DFT results

formula  symmetry  method  bulk modulus B0 [GPa]  expt.
Li2Y6N7  R-3m  r²SCAN  147  -
tetragonal Cs5Ta2Nb3O10F10  I4/m  r²SCAN  59  -
orthorhombic In4TeSe2  Pnnm  r2SCAN+rVV10  32  -
monoclinic Gd2O3 (gadolinium oxide)  C2/m  r²SCAN  141  Gd2O3 (C-type cubic, Ia-3): bulk modulus 188 GPa (B0' fixed at 4)
orthorhombic BaNd2CuO5  Pnma  r2SCAN+U  121  -
ScGeTaN4  P41  r²SCAN  222  -
tetragonal Ag6Ge4Si4BP13  I-4  r²SCAN  84  -
TlSbO2  Pbcm  r²SCAN  19  -